Calculated properties

rev-vdW-DF2 run on Hf on Mo's site beside a vacancy of Te in free-standing monolayer 2H-MoTe2 (remark: not checked against measurements) finished: formation energy when neutral (from hcp Hf, bcc Mo and solid Te) = 1.67 eV
r2SCAN run on In-Ga-Zn oxide (amorphous, 3:1:2 metal atomic ratio), O atom (bonded to 2 In and 1 Ga; 1.80 Å from the defect) at interstitial H (charge +1; as a hydroxyl; nearest metals Zn at 2.4 Å, In at 2.5 Å, In at 2.7 Å, Ga at 3.0 Å and In at 3.0 Å) (remark: such values missed their lab check; a learned potential made the glass) finished: C_Q(¹⁷O) = 3.92 MHz, electric-field-gradient (EFG) asymmetry η = 0.69